First-principles data

6H-silicon carbide, (10-10) face, a half-occupied layer of SiC termination above SiC, from the bulk band edges by HSE06 → E_vac − E_VBM 6.16 eV; vs experiment: SiC (phase not stated): ionisation energy = 6.5 eV (approximate value)
Ca2 Fe7 O11 (C2/m), (11-1) face, CaFeO2 termination above O, from the bulk band edges by r2SCAN → E_vac − E_VBM 3.16 eV
ordered CdTe0.5Se0.5 (P-4m2), (001) face, a half-occupied layer of Cd termination above Se, from the bulk band edges by r²SCAN+rVV10 → E_vac − E_VBM 5.51 eV
orthorhombic MgB12C2, (011) face, 2 B termination above Mg, from the bulk band edges by r2SCAN → E_vac − E_VBM 5.41 eV
Ag1 Ga1 Mg1 Se3 (Cm), (010) face, Ag1 Ga1 Mg1 Se3 termination above Ag1 Ga1 Mg1 Se3, from the bulk band edges by HSE06 → E_vac − E_VBM 5.70 eV
C40 tungsten disilicide, (0001) face, WSi2 termination above WSi2, from the bulk band edges by HSE06 → E_vac − E_VBM 3.85 eV
trirutile-type lithium hexafluorotitanate, (110) face, F termination above 2 F, from the bulk band edges by r2SCAN → E_vac − E_VBM 10.26 eV
anorpiment (arsenic trisulfide), (010) face, S termination above S and As, from the bulk band edges by r²SCAN+rVV10 → E_vac − E_VBM 6.09 eV